First-principles data

Pb4Si3 in R3m
functional: GGA-PBEsol
V/N: 30.4 Å³ per atom

CaMgZnSi2 in I-4m2
functional: r²SCAN
V/N: 19.5 Å³ per atom

TaTiVSnS8 in P2/m, no. 10
functional: rev-vdW-DF2
V/N: 19.9 Å³ per atom

LaPtAlGe in Cmcm, no. 63, -2% axial strain in the [010] direction
functional: r²SCAN
near-Fermi-level density of states (DOS, window half-width ≈ 0.2 eV): 0.573 states/eV per atom
strain-induced change in total energy: 2.483 meV/atom
uniaxial stress σ (positive in tension): -1.946 GPa

MoMnBr5 in C2/c
functional: r²SCAN
highest spin moment of any atom: 4.417 μB

Ba3ZrSn2O9 in P4/mmm, no. 123, under an applied pressure of 3 GPa
functional: PET-MAD-S 1.6+D3(BJ) (machine-learned potential)
V/N: 14.0 Å³ per atom

Pb2MgMoO6 in C2/m
functional: MS-PBEl
remark: doubtful
hole conductivity effective mass (directional harmonic mean): 0.640 m_0

CoPd in P3m1, no. 156
functional: GGA-PBEsol
crystal density: 10.82 g cm⁻³
average distance from each atom to its closest neighbor: 2.497 angstrom
a: 2.637 angstrom
unit cell dimension c: 8.426 angstrom
Pd-site bond length averaged over the 12 nearest neighbours: 2.672 angstrom

Ba2UCuO6 in Fm-3m
functional: PET-OMat-S (machine-learned potential)
remark: without LO-TO splitting
top zone-centre optical mode: 686 1/cm

NaVO2 in P2/c, no. 13
functional: PBEsol+DMFT
max. long-lived d moment (PM state): 1.431 μB
highest instantaneous on-site magnetic moment of the d electrons: 2.008 μB
effective mass enhancement: 3.489

Cs2NaZnF6 in Fm-3m, no. 225
functional: r²SCAN
a: 8.700 angstrom
crystal density: 4.722 g cm⁻³
average distance from each atom to its closest neighbor: 2.232 angstrom
shortest bond length from F to its first coordination sphere: 1.967 angstrom
maximum distance from F to its first-shell neighbors: 1.967 angstrom

VIr4Pd3 in I4/mmm, no. 139
functional: HSE
remark: without LO-TO splitting
top zone-centre optical mode: 262 1/cm